Within GGA-PBEsol, Ag4PdCuSn2 (space group Pm) is found to have an electronic density of states near the Fermi level (within about 0.2 eV) of 0.303 states/eV per atom. tetragonal NbRe<sub>3</sub> intermetallic (space group P4/mmm) was studied in LDA (VWN), where its electronic density of states near the Fermi level (within about 0.2 eV) equals 0.902 states/eV per atom and its Fermi velocity averaged over the Fermi surface equals 5.373 10⁵ m/s. Within GGA-PBEsol, RuRh (space group R-3m) (remark: doubtful: the average over energy may be far from the value at the Fermi level itself, and can even change the other way) is found to have an electronic density of states near the Fermi level (within about 0.2 eV) of 1.026 states/eV per atom. HfTe2 (space group P-3m1) was studied in DFT-LDA, where its electronic density of states near the Fermi level (within about 0.2 eV) equals 0.310 states/eV per atom and its Fermi velocity averaged over the Fermi surface equals 5.643 10⁵ m/s. orthorhombic LaCoAl<sub>2</sub> intermetallic (space group Cmmm) ((001) biaxial strain, ε<sub>∥</sub> = +3%, ε<sub>⊥</sub> = 0) was studied in GGA-PBE, where its electronic density of states near the Fermi level (within about 0.2 eV) equals 0.992 states/eV per atom, its energy difference ΔE with respect to the unstrained lattice equals 20.63 meV per atom and its average in-plane stress (tensile positive) equals 4.926 GPa. Within r²SCAN, tetragonal Fe<sub>4</sub>CoPt<sub>3</sub> intermetallic (space group I4/mmm) ((001) biaxial strain, ε = -1.2%) is found to have an electronic density of states near the Fermi level (within about 0.2 eV) of 0.808 states/eV per atom, a spin polarization near the Fermi level of -59.95 % and a maximum atom-resolved spin moment of 3.127 μ_B. TiS2 (space group P-3m1) (+2% biaxial strain in the (0001) plane) was studied in DFT-LDA (remark: doubtful), where its electronic density of states near the Fermi level (within about 0.2 eV) equals 0.179 states/eV per atom. orthorhombic NbW<sub>2</sub>Mo intermetallic (space group Imm2) (sheared by +3.6% between the [001] and [100] axes) was studied in DFT-LDA, where its electronic density of states near the Fermi level (within about 0.2 eV) equals 0.441 states/eV per atom. Within LAK, monoclinic strontium lanthanum tantalum arsenide Sr<sub>2</sub>LaTaAs<sub>4</sub> (space group C2/m) is found to have an electronic density of states near the Fermi level (within about 0.2 eV) of 0.129 states/eV per atom. Si2GeC (space group Cm) (+2% uniaxial strain along [010], other dimensions held) was studied in GGA-PBEsol, where its electronic density of states near the Fermi level (within about 0.2 eV) equals 0.158 states/eV per atom, its energy difference ΔE with respect to the unstrained lattice equals 2.876 meV per atom and its uniaxial stress (tension positive) equals 3.380 GPa. HfTaTi2Si4 (space group Pmmm) was studied in r²SCAN, where its electronic density of states near the Fermi level (within about 0.2 eV) equals 0.518 states/eV per atom. hexagonal hafnium molybdenum nitride HfMoN<sub>2</sub> (space group P-6m2) (sheared by +0.75% between the [11-20] and [0001] axes) was studied in DFT-LDA, where its electronic density of states near the Fermi level (within about 0.2 eV) equals 0.288 states/eV per atom, its Fermi velocity averaged over the Fermi surface equals 2.573 10⁵ m/s, its energy difference ΔE with respect to the unstrained lattice equals 0.394 meV per atom and its τ equals 1.589 GPa. hexagonal HfSSe (space group P6<sub>3</sub>mc) was studied in GGA-PBE (remark: doubtful), where its electronic density of states near the Fermi level (within about 0.2 eV) equals 0.099 states/eV per atom. Within GGA-PBEsol, cubic tantalum monocarbide (TaC) (space group F-43m) is found to have an electronic density of states near the Fermi level (within about 0.2 eV) of 0.359 states/eV per atom, a Fermi velocity averaged over the Fermi surface of 6.966 10⁵ m/s, a G<sub>H</sub> of 81.74 GPa, a Young's modulus (Voigt–Reuss–Hill average) of 220.1 GPa and an energy relative to the rock-salt phase of 611.8 meV per atom. In the lab, TaC (B1, Fm-3m) shows a shear modulus of 220 GPa (300 K). In the lab, TaC (Fm-3m) shows a Young's modulus of 540 GPa. rock-salt yttrium bismuthide (space group Fm-3m) was studied in GGA-PBE, where its electronic density of states near the Fermi level (within about 0.2 eV) equals 0.150 states/eV per atom, its G<sub>H</sub> equals 30.42 GPa, its Young's modulus (Voigt–Reuss–Hill average) equals 76.96 GPa, its stiffness matrix element C11 equals 130.3 GPa, its stiffness matrix element C12 equals 16.70 GPa and its stiffness matrix element C44 equals 19.48 GPa. ZrTi3N4 (space group R-3m) was studied in SCAN, where its electronic density of states near the Fermi level (within about 0.2 eV) equals 0.395 states/eV per atom.